DFT results

gas-phase abstraction reaction of Ta(CH3)3Cl2 with SiCl3 to give Ta(CH3)3Cl and SiCl4
functional: ωB97X-D3(BJ)
Ta-Cl distance (reacting bond in the first reactant): 2.33 Å
Ta-Cl Mayer bond order (reacting bond in the first reactant): 1.11
Hirshfeld charge on the Ta in the first reactant: 0.68 e